{"formula": "α-quartz GeO2", "sg": "P3121", "case": "Al on Ge's site, charge +1, spin 1, about C2 symmetry, nucleus: Ge with 4 O at 1.73 to 1.76 Å, 4.02 Å from the atom with the most spin, mean of 2 alike", "xc": "r2SCAN on HSE06 geometries", "⁷³Ge quadrupolar coupling constant [MHz]": -15.4, "Voronoi spin population of the atom [electrons]": -0.001}